formula; symmetry; method; bulk elastic modulus [GPa]
IrNiCuAl; F-43m; PET-OMat-S (machine-learned potential); 195
Sc6CoPtCu4; C2/m; SevenNet-l3i5 (machine-learned potential); 104
In₃PAs₂; I-4m2, #119; PET-MAD-S 1.6 (machine-learned potential); 59
ordered LuW₀.₅Mo₀.₅; P4mm, #99; PET-OMat-S (machine-learned potential); 74
ordered Cd₀.₅Hg₀.₂₅Zn₀.₂₅S; Cm, #8; Stillinger-Weber (force field); 65
Co₃InAl₂; P4/mmm, #123; DFT (PBEsol); 177
Lu₂S₂Se; Immm, #71; PET-MAD-S 1.6 (machine-learned potential); 54
YCo₂BSi; I4mm, #107; DFT (PBEsol); 160
NiCo2Si2; P3m1; HSE06 hybrid DFT; 219
Ta₂Mo₃VC₃; P3m1, #156; DFT (PBEsol); 270
Cu₄As; I4/m, #87; PET-OMAD-S (machine-learned potential); 126
LuAgOSe; P4/nmm, #129; DFT (PBEsol); 90